{"compound": "YHf4Co5", "space_group": "P4/mmm, #123", "method": "HSE06", "theoretical energy band gap [eV]": 0.00}
{"compound": "Sc6Cu5Zn", "space_group": "Cmmm", "method": "PET-MAD-S 1.6 (machine-learned potential)", "lowest q = 0 optical phonon frequency ν_opt (minus sign if imaginary) [cm⁻¹]": 64.17}
{"compound": "Ba3Ru2O8", "space_group": "R-3m, #166", "method": "PBEsol", "volume [Å3/atom]": 16.1}
{"compound": "potassium hexafluoropalladate(IV)", "space_group": "P-3m1, #164", "system": "neutral native palladium interstitial, 27-atom cell, from the pure elements", "method": "HSE06", "remark": "doubtful: it includes the strain energy of another functional's geometry", "energy of formation [eV]": 1.60}
{"compound": "Y9Al3SO2", "space_group": "P-3m1, #164", "method": "AM05", "N(E) within ~0.4 eV of EF [states/eV per atom]": 0.611}
{"compound": "VAl12(001) surface", "space_group": "Im-3, #204", "system": "3.8 Å film", "method": "r2SCAN", "remark": "doubtful", "spin polarization near the Fermi level [%]": 16.33}
{"compound": "WMn2Si", "space_group": "Fm-3m, #225", "system": "molybdenum replacing tungsten, 1 in 8", "method": "HSE06", "substitution energy [eV]": 0.10}
{"compound": "CoCu2Al4(010) surface", "space_group": "Cm, #8", "system": "5.5 Å film", "method": "HISS", "remark": "doubtful", "work function Φ [eV]": 4.15}
{"compound": "HfTa2Nb3N6", "space_group": "P-6m2, #187", "method": "GAM", "N(E) within ~0.4 eV of EF [states/eV per atom]": 0.235}
{"compound": "Ca2PbBr6(10-11) surface", "space_group": "P-31m, #162", "system": "9.0 Å film", "method": "PBEsol+D3", "remark": "doubtful: it includes the strain energy of another functional's geometry", "γ_surf [J/m^2]": 0.27}
{"compound": "Fe5CoPt4", "space_group": "Pmmm, #47", "method": "r2SCAN", "volume [Å3/atom]": 13.5}
{"compound": "KIrSe2(11-20) surface", "space_group": "R-3m, #166", "system": "9.7 Å film", "method": "PBEsol", "conduction band minimum below the vacuum level [eV]": 3.39}
{"compound": "LaYMg5Cd", "space_group": "P4/mmm, #123", "method": "HSE06", "heat of formation [eV atom⁻¹]": -0.17}
{"compound": "La3InO6", "space_group": "Cmc21", "system": "Fe substituting for In, 1 in 4", "method": "PBEsol", "total spin moment per cell [Bohr magnetons]": 5, "largest local magnetic moment (spin contribution) [Bohr magnetons]": 3.565}
{"compound": "Yb5Ag3", "space_group": "Fmmm, #69", "system": "yttrium replacing ytterbium (9-fold site), 1 in 20", "method": "HSE06", "N(E) within ~0.4 eV of EF [states/eV per atom]": 0.536}
{"compound": "TbNi2B2C(100) surface", "space_group": "I4/mmm, #139", "system": "5.2 Å film", "method": "PBEsol", "avg. NN distance rNN [Å]": 1.819, "slab thickness between the outermost nuclei [Å]": 3.656, "shortest interatomic distance d_min [Å]": 1.451}